We ran r2SCAN+rVV10 on a GaPrTe2(010) slab (space group Pmc21) and found that its γ_surf is 0.56 J/m^2.
We ran HSE on GaNbO4 (space group C2/m) and found that its calculated minimum direct band gap is 5.53 eV, its calculated E_g^SOC is 5.22 eV, its ρ is 5.07 g/cc and its formation energy ΔE_cp relative to the most competing phases is -14 meV per atom.
When Co (space group Im-3m) is calculated with OFR2, the formation energy per atom is 0.05 eV atom⁻¹. When Co (β, fcc, Fm-3m) is measured, the formation enthalpy is 0.11 kcal/mol, or 0.00477 eV/atom (298 K, relative to hexagonal α-Co).
We ran r2SCAN with the gap of HSE06, with independent particles on Ni3O6Te (space group R3) and found that its imaginary refractive index k of the film at 365 nm is 0.00 and its index of refraction of the film at 365 nm is 2.44.
When kaolinite Al2H4O9Si2 is calculated with r2SCAN+D4, the ρ is 2.64 g/cc and the formation energy ΔE_cp relative to the most competing phases is 9 meV per atom. When it is measured, the density is 2.6 g/cm³ (kaolinite, specific gravity).
We ran r²SCAN on AlCu2La2 (space group C2/c) and found that its formation energy per atom is -0.29 eV atom⁻¹.
When Cu2S4SiZn (space group Pmn21) (temperature: 300) is calculated with HSE, the HSE06 BTE lattice thermal conductivity κ_L in the best-conducting direction at 300 K is 6.92 W/m-K, the average isotopically pure lattice thermal conductivity at 300 K (BTE, HSE06) is 6.30 W/m-K, the proportion of heat-carrying phonon scattering due to 4-phonon interactions at 300 K (Peierls-Boltzmann equation, HSE06 hybrid functional) is 13.0 %, the MFP below which phonons contribute 50% of κ_lat at 300 K (HSE06, BTE) is 170.7 nm, the HSE06 lattice thermal conductivity in the a direction at 300 K from the phonon BTE is 6.47 W/m-K and the HSE06 phonon thermal conductivity in the b direction at 300 K from Boltzmann transport theory is 5.40 W/m-K.
We ran r²SCAN on NOTi2 (space group P4/mmm) and found that its volume per atom is 9.6 A^3/atom.
When an Ir5Pt4(411) slab (space group I4/mmm) is calculated with r²SCAN, the work function is 5.41 eV.
When Ge2MnO7Sr2 melilite is calculated with r2SCAN+U, the formation energy per atom is -2.51 eV atom⁻¹.
We ran r²SCAN on F6HgNa2 (space group Pnnm) and found that its maximum on-site magnetic moment is 0.59 Bohr magnetons, its magnetization is 0.18 T and its energy change from FM to the most stable non-FM ordering is 2 meV per magnetic atom.
When AgO (space group P21/c) is calculated with r2SCANh, the magnetization M is 0.00 Bohr magnetons per atom.
When Zr2TiO6 (space group P42/mnm) is calculated with r²SCAN, the κ_L along a at 300 K (BTE, r2SCAN) is 4.51 W/m-K, the lattice thermal cond. κ_latt ∥ b (T = 300 K, r2SCAN, Boltzmann eq.) is 4.51 W/m-K, the lattice thermal conductivity along [001] at 300 K obtained by solving the BTE with r2SCAN force constants is 5.05 W/m-K, the Λ_50 at 300 K (phonon BTE, r2SCAN) is 5.6 nm, the directionally averaged lattice thermal conductivity κ_l at 300 K for a monoisotopic composition (Peierls–Boltzmann equation, r2SCAN) is 4.75 W/m-K and the four-phonon scattering fraction for heat-carrying modes at 300 K from the Boltzmann transport equation with r2SCAN is 16.2 %.
When GaNdTe2 (space group R-3m) (temperature: 300, mass of: Ga, mass: 2.0) is calculated with Boltzmann equation in r2SCAN+rVV10, with Ga's mass set to 2 (remark: without scattering by electrons), the κ_L along b at 300 K (r2SCAN, phonon BTE, modified mass for one element) is 2.70 W/m-K and the c-axis lattice thermal conductivity at 300 K from the Boltzmann transport equation in r2SCAN with the atomic mass of one element altered is 2.03 W/m-K.
We ran HSE06, of the electrons alone, at long wavelengths on Li2O (space group Fm-3m) and found that its n_max − n_min is 0.000 and its refractive index (RI) is 1.640. Experiment gives it a refractive index of 1.644 (at 589.3 nm, 293 K).
When BrTbTe (space group Pmmn) (gap: HSE06, wavelength: 193, period: 100, width: 30, height: 150) is calculated with an index that was given by hand (remark: with an index that was given by hand), the 193 nm extinction ratio as a wire-grid polarizer is 32.2 dB, the transmission of the wire grid at 193 nm is 26 %, the index of refraction of the film at 193 nm is 2.33 and the imaginary refractive index k of the film at 193 nm is 1.61.